1. RhPdCuAl (space group F4̄3m), at 3 GPa: WC theoretical Eg 0.00 eV
2. ordered CsBeP₀.₅As₀.₅ (space group P6̄m2): SOGGA11-X theoretical Eg 2.44 eV
3. ordered Rb₀.₅Na₀.₅MgP (space group P4mm): PBEsol theoretical Eg 1.23 eV
4. ordered Ga₀.₄Sc₀.₄Al₀.₂N (space group R3m): GW (G0W0@HSE06) theoretical Eg 1.95 eV
5. CrRh4 (space group I4/m), +1% uniaxial strain along [100]: WC theoretical Eg 0.00 eV
6. Ru₂ZrN (space group Cmmm): rev-vdW-DF2 theoretical Eg 0.00 eV
7. La₆Zn₄AlSn (space group I4/mmm): rev-vdW-DF2 theoretical Eg 0.00 eV
8. Ba₃Ca₃Bi₂SbH₃ (space group R32), at 2 GPa: HSE06 theoretical Eg 1.11 eV
9. Sc₃InGa₂N₆ (space group Pmmm): HSE06 theoretical Eg 1.32 eV
10. ordered Sn₀.₅Ge₀.₅O₂ (space group Cmmm), under biaxial strain of +3% in the (001) plane: MVS theoretical Eg 1.87 eV
11. Ba₂VO₄ (space group I4/mmm), under biaxial strain of +1% in the (100) plane: HSE06 theoretical Eg 2.20 eV
12. IrCd₂ (space group Fm3̄m), in the IrIn₂ lattice: AM05+SOC theoretical Eg 0.00 eV